According to r²SCAN+U+rVV10, KMnO₂ (P2₁/m) has a magnetic moment of 0.00 Bohr magnetons per atom.